- Rb2SnBr2Cl2 (space group I4/mmm, no. 139): DFT-HSE06 computed Eg^dir 1.91 eV, computed band gap including spin-orbit coupling 1.72 eV, computed smallest same-k valence-to-conduction gap with SOC 1.72 eV
- Fe3CoRh12 (space group P4/mmm): DFT-r2SCAN V/N 13.4 Å3/atom
- TbHoO2(CN2) (space group P3m1): DFT-HSE06 (remark: 4f levels left out) computed Eg^dir 5.18 eV
- Ba3Ta4O12 (space group Im-3m, no. 229): DFT-r2SCAN (remark: metallic, and in good metals electrons carry most of the heat) Pugh's ratio B/G 1.70, longitudinal wave speed cL 6.61 km s⁻¹, transverse sound velocity 3.80 km s⁻¹, mean acoustic wave velocity 4.22 km s⁻¹, characteristic Debye temperature Θ 522 K, glass limit of κ_lat 1.4 W/m-K
- CeErSe3 (space group Cmcm, no. 63): r2SCAN+rVV10 effective hole mass parallel to a 4.2 m0, hole effective mass along b 14 m0, hole mass parallel to the c-axis 28 m0
- EuY2Te4 (space group P2/m): r2SCAN+rVV10 Bader volume averaged over Eu sites 21.6 Å3, Bader volume averaged over Y sites 16.4 Å3, Bader volume averaged over Te sites 47.7 Å3
- Sr2Ir2O7 (space group Imma, no. 74): DFT-r2SCAN V/N 13.0 Å3/atom
- Ba2MnCrO6 (space group C2/m): DFT-r2SCAN mean Mn spin moment together with the spin it induces in its surroundings 2.74 μB, mean Cr spin moment together with the spin it induces in its surroundings 1.74 μB